{"compound": "single Ir atom on a freestanding 1L graphene sheet with no defects", "system": "where it lands, in a periodic sheet of 72 atoms", "method": "r²SCAN+rVV10", "vacuum level on the atom's side minus Fermi level [eV]": 4.18}
{"compound": "cubic W (wolfram)", "space_group": "Im-3m, No. 229", "system": "freestanding nanowire (growth direction [110], diameter 1.04 nm), 24 atoms per repeat", "method": "RPBE on rescaled r²SCAN geometries", "remark": "this method missed its lab check on elements' work functions", "workfunction ϕ [eV]": 4.19}
{"compound": "cubic RhAl (rhodium aluminide)", "space_group": "Pm-3m, No. 221", "system": "isolated 1.05 nm thick (110) slab, 5 atomic layers, with 8 Cl atoms/nm² adsorbed in an ordered layer on the top face", "method": "r2SCAN", "remark": "this method missed its lab check on elements' work functions", "mean work function φ (upper and lower surfaces) [eV]": 5.05}
{"compound": "Ru(0001) slab, initially bare, with S surface coverage of 15.9 atoms per square nanometre", "system": "0.76 nm² cell", "method": "r²SCAN+rVV10", "remark": "a rebuilt layer, which a real surface needn't reach; this method missed its lab check on level shifts", "vacuum level relative to the Fermi level [eV]": 5.09, "change in work function from the unmodified surface [eV]": 0.01}
{"compound": "atomic oxygen adsorbed as a layer on Si-terminated Mo3Si(110)", "system": "1.35 nm² cell", "method": "rev-vdW-DF2", "eΦ at an adsorbate coverage of 0.7 per nm² [eV]": 4.80, "mean atoms-in-molecules (Bader) net charge per adsorbate at 0.7 per square nanometre [e]": -1.35}
{"compound": "SiCl* on Mo(111)", "system": "1.2 nm² cell", "method": "rev-vdW-DF2", "eΦ at an adsorbate coverage of 7.5 per nm² [eV]": 5.43, "mean atoms-in-molecules (Bader) net charge per adsorbate at 7.5 per square nanometre [e]": -0.38, "eΦ at an adsorbate coverage of 10.0 per nm² [eV]": 5.65, "mean atoms-in-molecules (Bader) net charge per adsorbate at 10.0 per square nanometre [e]": -0.24, "eΦ at an adsorbate coverage of 10.8 per nm² [eV]": 5.50, "mean atoms-in-molecules (Bader) net charge per adsorbate at 10.8 per square nanometre [e]": -0.21}
{"compound": "adlayer of tmeda on Ni/Si-terminated NiSi(010) (axes b < a < c)", "system": "1.73 nm² cell, tmeda: tetramethylethylenediamine", "method": "rev-vdW-DF2", "eΦ at an adsorbate coverage of 0.6 per nm² [eV]": 3.48, "mean atoms-in-molecules (Bader) net charge per adsorbate at 0.6 per square nanometre [e]": -0.05, "eΦ at an adsorbate coverage of 1.2 per nm² [eV]": 2.69, "mean atoms-in-molecules (Bader) net charge per adsorbate at 1.2 per square nanometre [e]": -0.08, "eΦ at an adsorbate coverage of 1.7 per nm² [eV]": 2.80, "mean atoms-in-molecules (Bader) net charge per adsorbate at 1.7 per square nanometre [e]": -0.05}
{"compound": "Ir", "space_group": "Fm-3m", "system": "free-standing 1.73 nm thick (100) film, 9 atomic layers", "method": "r2SCAN", "remark": "this method missed its lab check on elements' work functions", "workfunction ϕ [eV]": 5.65}
{"compound": "pseudomorphic Cu on Pt(111)", "system": "3 monolayers", "method": "r²SCAN+rVV10", "remark": "the slab's magnetism may be an artefact", "electronic work function (EWF) [eV]": 4.48, "nearest-neighbour distance between first-layer atoms and substrate Pt atoms [Å]": 2.61, "Bader partial charge per atom in the first layer [e]": 0.19, "absolute Hirshfeld spin moment per atom of the top layer [μB]": 0.00, "d-band center of the top layer relative to the Fermi level [eV]": -2.33}
{"compound": "pseudomorphic Cu overlayer on clean TiC(100)", "system": "3 monolayers", "method": "r²SCAN+rVV10", "electronic work function (EWF) [eV]": 4.47, "nearest-neighbour distance between first-layer atoms and substrate C atoms [Å]": 1.93, "Bader partial charge per atom in the first layer [e]": 0.06, "absolute Hirshfeld spin moment per atom of the top layer [μB]": 0.00, "d-band center of the top layer relative to the Fermi level [eV]": -2.31}
{"compound": "SiH* on Rh(211)", "system": "1.07 nm² cell", "method": "rev-vdW-DF2", "remark": "lies above a mixture of thinner and denser layers in rev-vdW-DF2", "eΦ at an adsorbate coverage of 13.1 per nm² [eV]": 4.41, "mean atoms-in-molecules (Bader) net charge per adsorbate at 13.1 per square nanometre [e]": 0.62}
{"compound": "epitaxial Zn film lattice-matched in plane to single-layer WSe2", "system": "2 monolayers", "method": "r²SCAN+rVV10", "electronic work function (EWF) [eV]": 4.37, "nearest-neighbour distance between first-layer atoms and substrate Se atoms [Å]": 2.69, "Bader partial charge per atom in the first layer [e]": 0.09, "absolute Hirshfeld spin moment per atom of the top layer [μB]": 0.00}
{"compound": "bare C54-phase TiSi2(001)", "system": "full inhibitor layer of acetylacetone (enol) (bound by Hacac → C5H7O2* + H*), 1.57 nm² cell, 2.6 molecules per nm²", "method": "r²SCAN+rVV10", "remark": "the slab has a lower form", "electronic work function (eWF) [eV]": 2.82}
{"compound": "adlayer of EtCp on Si-terminated CoSi2(111)", "system": "1.49 nm² cell", "method": "rev-vdW-DF2", "eΦ at an adsorbate coverage of 2.7 per nm² [eV]": 3.59, "mean atoms-in-molecules (Bader) net charge per adsorbate at 2.7 per square nanometre [e]": -0.80, "eΦ at an adsorbate coverage of 4.0 per nm² [eV]": 4.29, "mean atoms-in-molecules (Bader) net charge per adsorbate at 4.0 per square nanometre [e]": -0.59, "eΦ at an adsorbate coverage of 4.7 per nm² [eV]": 4.05, "mean atoms-in-molecules (Bader) net charge per adsorbate at 4.7 per square nanometre [e]": -0.59}
{"compound": "CN* on Ni(111)", "system": "0.85 nm² cell", "method": "rev-vdW-DF2", "eΦ at an adsorbate coverage of 1.2 per nm² [eV]": 5.45, "mean atoms-in-molecules (Bader) net charge per adsorbate at 1.2 per square nanometre [e]": -0.82, "eΦ at an adsorbate coverage of 2.4 per nm² [eV]": 5.58, "mean atoms-in-molecules (Bader) net charge per adsorbate at 2.4 per square nanometre [e]": -0.81, "eΦ at an adsorbate coverage of 3.5 per nm² [eV]": 5.71, "mean atoms-in-molecules (Bader) net charge per adsorbate at 3.5 per square nanometre [e]": -0.79}
{"compound": "cubic NiAl (nickel monoaluminide)", "space_group": "Pm-3m, No. 221", "system": "isolated 1.29 nm thick (100) slab, 9 atomic layers, both faces Al-terminated, with 6.1 F atoms/nm² adsorbed in an ordered layer on the top face", "method": "r2SCAN", "remark": "this method missed its lab check on elements' work functions", "mean work function φ (upper and lower surfaces) [eV]": 4.94}
{"compound": "single Co atom on free-standing graphene with a C monovacancy", "system": "where it lands, in a periodic sheet of 71 atoms", "method": "r²SCAN+rVV10", "vacuum level on the atom's side minus Fermi level [eV]": 4.07}
{"compound": "adlayer of OH on the Si-terminated (011) surface of MnP-type RhSi (lattice parameters b < a < c)", "system": "1.58 nm² cell", "method": "rev-vdW-DF2", "eΦ at an adsorbate coverage of 0.6 per nm² [eV]": 4.88, "mean atoms-in-molecules (Bader) net charge per adsorbate at 0.6 per square nanometre [e]": -0.80, "eΦ at an adsorbate coverage of 2.5 per nm² [eV]": 4.91, "mean atoms-in-molecules (Bader) net charge per adsorbate at 2.5 per square nanometre [e]": -0.80, "eΦ at an adsorbate coverage of 5.1 per nm² [eV]": 4.93, "mean atoms-in-molecules (Bader) net charge per adsorbate at 5.1 per square nanometre [e]": -0.80}
{"compound": "coherently strained Fe on W(110)", "system": "1 monolayer", "method": "r²SCAN+rVV10", "electronic work function (EWF) [eV]": 4.36, "nearest-neighbour distance between first-layer atoms and substrate W atoms [Å]": 2.53, "Bader partial charge per atom in the first layer [e]": -0.03, "absolute Hirshfeld spin moment per atom of the top layer [μB]": 2.90, "d-band center of the top layer relative to the Fermi level [eV]": -1.17}
{"compound": "adlayer of MoCp on Mo/N-terminated β-Mo2N(001)", "system": "1.08 nm² cell", "method": "rev-vdW-DF2", "eΦ at an adsorbate coverage of 0.9 per nm² [eV]": 3.90, "mean atoms-in-molecules (Bader) net charge per adsorbate at 0.9 per square nanometre [e]": 0.25, "eΦ at an adsorbate coverage of 2.8 per nm² [eV]": 3.55, "mean atoms-in-molecules (Bader) net charge per adsorbate at 2.8 per square nanometre [e]": 0.00, "eΦ at an adsorbate coverage of 3.7 per nm² [eV]": 3.50, "mean atoms-in-molecules (Bader) net charge per adsorbate at 3.7 per square nanometre [e]": 0.05}
{"compound": "atomic hydrogen adsorbed as a layer on Al-terminated RuAl(100)", "system": "1.07 nm² cell", "method": "rev-vdW-DF2", "eΦ at an adsorbate coverage of 20.5 per nm² [eV]": 6.27, "mean atoms-in-molecules (Bader) net charge per adsorbate at 20.5 per square nanometre [e]": -0.54, "eΦ at an adsorbate coverage of 22.3 per nm² [eV]": 6.85, "mean atoms-in-molecules (Bader) net charge per adsorbate at 22.3 per square nanometre [e]": -0.55, "eΦ at an adsorbate coverage of 23.3 per nm² [eV]": 6.74, "mean atoms-in-molecules (Bader) net charge per adsorbate at 23.3 per square nanometre [e]": -0.55}
{"compound": "IrAl", "space_group": "Pm-3m", "system": "free-standing 0.64 nm thick (110) film, 3 atomic layers, with 7.9 O atoms/nm² adsorbed in an ordered layer on the top face", "method": "PBEsol on rescaled r²SCAN geometries", "remark": "this method missed its lab check on elements' work functions", "mean work function φ (upper and lower surfaces) [eV]": 5.51}
{"compound": "one Rh atom on free-standing monolayer 1H-TaS2 with O in place of one S of the upper face", "system": "where it lands from above, in a periodic sheet of 48 atoms", "method": "rev-vdW-DF2", "vacuum level on the atom's side minus Fermi level [eV]": 5.79}
{"compound": "Zr* adlayer on Si-terminated ZrSi2(021) (cell axes c < a < b)", "system": "0.92 nm² cell", "method": "rev-vdW-DF2", "remark": "lies above a mixture of thinner and denser layers in rev-vdW-DF2", "eΦ at an adsorbate coverage of 8.7 per nm² [eV]": 3.74, "mean atoms-in-molecules (Bader) net charge per adsorbate at 8.7 per square nanometre [e]": 0.57, "eΦ at an adsorbate coverage of 10.9 per nm² [eV]": 4.04, "mean atoms-in-molecules (Bader) net charge per adsorbate at 10.9 per square nanometre [e]": 0.47}